crystal  space group  functional  remark  bulk modulus B_0 [GPa]
PbTiZrO2  Cmcm  PBEsol  doubtful  85